First-principles data

ZrScY2Sb2 (Immm)
functional: r2SCAN+rVV10
Zr-projected spin moment magnitude from a calculation with spin-orbit coupling: 0.92 μ_B

PdInF6 (P-1)
functional: r2SCAN
elastic tensor component C45: -0.2 GPa
elastic tensor component C46: 2.9 GPa
elastic tensor component C56: 19.3 GPa